* Si dangling bond with N_3 back-bonding and an added O, near the Si3N4/Al0.25Ga0.75N interface on the polar faces, 1.0 Å into the amorphous Si3N4 from interface 2, the N face, (000-1), of Al0.25Ga0.75N against Si3N4: hybrid DFT (HSE06) (remark: one site in one model; the passivant also bonds to other atoms) net spin magnetic moment in charge state 0 1 μB, d(O–Si), shortest bond of the O atom, q = 0 1.613 Å, IAO partial charge on O (charge state 0) -0.96 e, maximum Hirshfeld spin moment on a single atom (N), charge state 0 0.69 μB